Cu3Au-type SnPt3, Ti atom occupying a Sn lattice site, substituted fraction x = 1/8 | DFT (r2SCAN) | density of states within about 0.4 eV of the Fermi level 0.337 states/eV per atom
MoWTa3 [C2/m], (010) slab, d_slab = 9.1 Å | hybrid DFT (HSE06) | density of states within about 0.2 eV of the Fermi level 0.596 states/eV per atom
CdSnS2 [P63mc] | mBEEF (remark: doubtful: it includes the strain energy of another functional's geometry) | energy of formation -0.46 eV/atom
Ga5NPAs3 [Imm2], S atom occupying a N lattice site, substituted fraction x = 1/5 | DFT (r2SCAN) (remark: doubtful) | substitution energy -2.13 eV
Ga2PdY2 [C2/m], (010) slab, d_slab = 6.4 Å | DFT (r2SCAN) | density of states within about 0.2 eV of the Fermi level 0.853 states/eV per atom
L12 Cu3Ag, neutral Ag-on-Cu antisite, 32 atoms per supercell | DFT-PBEsol | reflectance at 589 nm 67.15 % | refractive index at 589 nm 1.115 | extinction coefficient at 589 nm 3.017 | refractive index at 193 nm 1.118 | extinction coefficient at 193 nm 1.420
ordered InTe0.5S0.5 [R3m], nanosheet, N = 3 layers | r2SCAN+D3(BJ) | cleavage energy 0.28 J/m2
Ta2Sr2O7 [Cmcm], Sc atom occupying a Sr lattice site (6-fold site), doped with 12.5% scandium | DFT (r2SCAN) | calculated widest gap near the Fermi level 3.476 eV | calculated gap between filled and empty levels 0.000 eV; vs observed: undoped Ta2Sr2O7 (Cmcm): band gap = 4.6 eV (powder)
CrNaF6 [Fm-3m] | DFT-PBEsol (remark: without LO-TO splitting) | top optical phonon 665 cm-1
IrFe2 [C2/m], (100) slab, d_slab = 12.5 Å | DFT-PBEsol | surface energy 2.99 J/m2
ordered PbS0.6Te0.4 [R-3m] | MACE-MPA-0 (machine-learned potential) | lowest optical phonon at the zone centre (negative if imaginary) -26.99 cm⁻¹
AgPd6Fe2 [C2/m], (001) slab, d_slab = 7.6 Å | HSE12s (remark: doubtful: it includes the strain energy of another functional's geometry) | surface energy 1.53 J/m2
Pt3S2Se4, nanosheet | DFT-PBEsol | electron affinity 4.42 eV
Al4CdAs4Se [R3m] | hybrid DFT (HSE06) | calculated widest gap near the Fermi level 2.248 eV | calculated gap between filled and empty levels 2.248 eV
IrLaSbO [P4/nmm], (101) slab, d_slab = 7.6 Å | TM | work function 3.64 eV
Zn3Hg2CdTe6 [P31m] | hybrid DFT (HSE06) | volume 32.1 Å³/atom
NiPdHf [I4mm], (110) slab, d_slab = 9.3 Å | DFT-PBEsol | work function 4.32 eV
Ga3RuCa2 [P6_3/mmc] | DFT-PBEsol | lowest optical phonon at the zone centre (negative if imaginary) 93.60 cm⁻¹
Bi2PdCs2 [Cmcm], (010) slab, d_slab = 7.6 Å | DFT (r2SCAN) | surface energy 0.15 J/m2
CdBa2Se2F2 [P-4m2], neutral Ba monovacancy, 28 atoms per supercell | vdW-DF (remark: doubtful) | net spin moment of the cell 0.010 μB | largest spin moment on one atom 0.002 μB
Zr2IrP [P21/m], (010) surface, 7.6 Å film | DFT (r2SCAN) | surface energy 1.92 J/m2
In3AuPd4 [P4/mmm], neutral Au-on-In antisite (site 2 of 3), 32-atom supercell, elemental reference states | r2SCAN+SOC (remark: doubtful: it includes the strain energy of another functional's geometry) | defect formation energy 0.73 eV
Ga2MgSiN4 [I-42m], (100) slab, d_slab = 6.8 Å | hybrid DFT (HSE06) | calculated band gap 0.71 eV
PtFe2 [Pnma], neutral Pt monovacancy, Fe-rich limit, 24-atom supercell | PET-OMat-S (machine-learned potential) | defect formation energy 1.94 eV